Calculated properties

Q: What does PBE0-D3(BJ)//ωB97X-D3(BJ) give for the gas-phase proton-transfer reaction Ta(CH₃O)Br₄ + CH₃OH → Ta(CH₃O)₂Br₃ + HBr (remark: the same calculation in ωB97M-V missed its lab check on activation energies)?
A: The activation enthalpy at 298 K (from separated reactants, singlet path) is -11.4 kJ/mol.

Task: estimate the ωB97M-V//ωB97X-D3(BJ) result for the gas-phase proton-transfer reaction GeCl₄ + PH₃ → GeCl₃PH₂ + HCl (remark: this method missed its lab check on activation energies).
Answer: activation enthalpy at 298 K (from separated reactants, singlet path) 153.3 kJ/mol

Q: What does PW6B95-D3(BJ)//ωB97X-D3(BJ) give for the gas-phase ligand exchange SiH(N(CH3)2)3 + Al(CH3)3 → SiH(CH3)(N(CH3)2)2 + Al(N(CH3)2)(CH3)2 (remark: not checked against measurements; a lower saddle may exist)?
A: The activation enthalpy at 298 K (from separated reactants, singlet path) is 23.7 kJ/mol.

Task: estimate the PW6B95-D3(BJ)//ωB97X-D3(BJ) result for the gas-phase protolysis Rh(acac)(cod) + (CH3)2NNH2 → Rh(CH3N(CH3)NH)(cod) + Hacac (Hacac: acetylacetone (enol), acac: acetylacetonate, cod: 1,5-cyclooctadiene) (remark: the same calculation in ωB97M-V missed its lab check on activation energies; the saddle lies below the separated products).
Answer: activation enthalpy at 298 K (from separated reactants, singlet path) 79.0 kJ/mol

Q: What does r2SCAN-D4//ωB97X-D3(BJ) give for the ligand redistribution AlH(CH₃)₂(g) + GeH₄(g) → AlH₂(CH₃)(g) + GeH₃CH₃(g) (remark: not checked against measurements)?
A: The activation enthalpy at 298 K (from separated reactants, singlet path) is 98.2 kJ/mol.

Task: estimate the r2SCAN-D4//ωB97X-D3(BJ) result for gas-phase H₂S activation by W(CO)₅ through oxidative addition to yield WH(SH)(CO)₅ (remark: the same calculation in ωB97M-V missed its lab check on activation energies).
Answer: activation enthalpy at 298 K (from separated reactants, singlet path) -23.9 kJ/mol

Q: What does CCSD(T)//ωB97X-D3(BJ) give for the homogeneous gas reaction SiCl(CH₃)₃ + O → SiCl(CH₂)(CH₃)₂ + OH (abstraction by O) (remark: the same calculation in ωB97M-V missed its lab check on activation energies)?
A: The activation enthalpy at 298 K (from separated reactants, triplet path) is 32.1 kJ/mol.

Task: estimate the PW6B95-D3(BJ)//ωB97X-D3(BJ) result for the gas-phase proton-transfer reaction Ga(CH₃)₃ + HBr → Ga(CH₃)₂Br + CH₄ (remark: the same calculation in ωB97M-V missed its lab check on activation energies).
Answer: activation enthalpy at 298 K (from separated reactants, singlet path) 9.1 kJ/mol

Task: estimate the CCSD(T)//ωB97X-D3(BJ) result for the gas-phase proton-transfer reaction Hf(CH₃O)(OH)₃ + H₂O → Hf(OH)₄ + CH₃OH (remark: the same calculation in ωB97M-V missed its lab check on activation energies; the saddle lies below the separated products; its basis overbinds saddles with such heavy atoms, so the barrier is probably too low).
Answer: activation enthalpy at 298 K (from separated reactants, singlet path) -12.3 kJ/mol

Q: What does r2SCAN-D4//ωB97X-D3(BJ) give for the gas-phase protolysis WH2Cp2 + HBr → WHCp2Br + H2 (remark: the same calculation in ωB97M-V missed its lab check on activation energies)?
A: The activation enthalpy at 298 K (from separated reactants, singlet path) is 85.6 kJ/mol.

Task: estimate the PW6B95-D3(BJ)//ωB97X-D3(BJ) result for the gas-phase protolysis ScCp2Cl + HI → ScCpClI + CpH (remark: the same calculation in ωB97M-V missed its lab check on activation energies; the saddle lies below the separated products).
Answer: activation enthalpy at 298 K (from separated reactants, singlet path) 0.1 kJ/mol

Q: What does r2SCAN-D4//ωB97X-D3(BJ) give for the gas-phase ligand exchange Ti(CH3)Cl3 + SiH2I2 → Ti(CH3)Cl2I + SiH2ClI (remark: not checked against measurements)?
A: The activation enthalpy at 298 K (from separated reactants, singlet path) is 91.5 kJ/mol.

Q: What does PW6B95-D3(BJ)//ωB97X-D3(BJ) give for the ligand redistribution BBr₃(g) + SiCl(CH₃)₃(g) → BBr₂Cl(g) + SiBr(CH₃)₃(g) (remark: not checked against measurements)?
A: The activation enthalpy at 298 K (from separated reactants, singlet path) is 96.4 kJ/mol.

Q: What does r2SCAN-D4//ωB97X-D3(BJ) give for the gas-phase proton-transfer reaction RuO(OH)F₃ + H₂O → RuO(OH)₂F₂ + HF (remark: the same calculation in ωB97M-V missed its lab check on activation energies)?
A: The activation enthalpy at 298 K (from separated reactants, singlet path) is -8.0 kJ/mol.

Task: estimate the r2SCAN-D4//ωB97X-D3(BJ) result for gas-phase HBr activation by PtCl₂(CO)₂ through oxidative addition to yield PtHBrCl₂(CO)₂ (remark: the same calculation in ωB97M-V missed its lab check on activation energies).
Answer: activation enthalpy at 298 K (from separated reactants, singlet path) 155.0 kJ/mol

Q: What does PW6B95-D3(BJ)//ωB97X-D3(BJ) give for the gas-phase ligand exchange Ti(N(CH3)2)2Cl2 + Si2H6 → TiH(N(CH3)2)Cl2 + CH3N(CH3)SiH2SiH3 (remark: not checked against measurements; the saddle lies below the separated products)?
A: The activation enthalpy at 298 K (from separated reactants, singlet path) is 39.0 kJ/mol.